First-principles data

Compound	System	Method	Remark	Result
the aqueous cleavage of the Si-O bond of Si(OSiH3)2(OH)-OSiH3 (a cluster model of SiO2) by water (helped by H3PO4)	3 further explicit waters, etchant at 1 mol/L, associative path	ωB97M-V/SMD//B3LYP-D4	this method missed its lab check	E_elec(RC) rel. to isolated reactants -26.1 kJ mol⁻¹
Al-O bond cleavage in Al(OH)2(H2O)-OAl(OH)2(H2O) by (COOH)2(aq), with Al(OH)2(H2O)-OAl(OH)2(H2O) as a model cluster for Al2O3	3 further explicit waters, etchant at 1 mol/L, a path on which the metal first binds the new group	ωB97M-V/SMD//B3LYP-D4	this method missed its lab check; includes the metal's uptake of water; the metal may hold too few waters; forms with a further bridge, which can be much lower, were left out	E_elec(RC) rel. to isolated reactants -137.6 kJ mol⁻¹; electronic energy of the Al–O bond-forming first transition state with respect to the separated reactants -101.4 kJ mol⁻¹; ΔE_el(INT1, bond intact, new non-aqua ligand on the metal) vs. separated reactants -150.7 kJ mol⁻¹; electronic energy change from the separated reactants to the second transition state, in which a new Al–O bond is formed -132.4 kJ mol⁻¹